Ge<sub>3</sub>AsTe<sub>3</sub> [R3m] was studied in rev-vdW-DF2, where its calculated band gap E<sub>g</sub> equals 0.2 eV.
CsRu(CN)<sub>3</sub> [Fm-3m] was studied in r²SCAN+rVV10, where its Raman efficiency of the most intense line between 1800 and 2800 cm⁻¹ equals 4421.4 10⁻⁹ per cm and steradian.
LiTiNbO5 [Cmc21] was studied in DFT (r2SCAN), where its rigidity modulus equals 60 GPa and its Young's modulus equals 157 GPa.
Cs<sub>4</sub>TlZr<sub>7</sub>Ti<sub>4</sub>Nb<sub>7</sub>O<sub>42</sub> [P1] was studied in r²SCANh (remark: without LO-TO splitting), where its highest-frequency Γ mode without LO–TO splitting equals 948 cm^-1.
Within r²SCAN+rVV10, Tb<sub>4</sub>FeCr<sub>3</sub>O<sub>12</sub> [P2/m] is found to have a phonon mean free path at which the normalized cumulative κ<sub>L</sub> reaches 0.5 (BTE with r2SCAN, T = 300 K) of 37.4 nm and a relative weight of four-phonon processes in the scattering of heat-conducting phonons at 300 K (r2SCAN Boltzmann transport) of 6.3 %.
InGaP<sub>2</sub> [Pna2<sub>1</sub>] was studied in ensemble Monte Carlo (on r²SCAN's valleys corrected by HSE06), where its transient electron drift velocity averaged over the initial 50 nm at 20 kV/cm equals 1.75 10⁷ cm/s and its electron drift velocity v<sub>d</sub> at E = 20 kV/cm equals 1.20 10⁷ cm/s.
Cs<sub>2</sub>ScRe(CN)<sub>6</sub> [Fm-3m] was studied in DD-r²SCANH with spin-orbit coupling, where its offset of the lowest direct gap above the band gap computed with DD-r²SCANH equals 0.22 eV.
CaPbCu2SnTe4 [F222] was studied in r²SCAN+rVV10, where its calculated band gap E<sub>g</sub> equals 0.2 eV.